* AgLaO6Ti2 [P4/mmm]: r²SCAN (remark: doubtful) mean electron effective mass 0.69 electron masses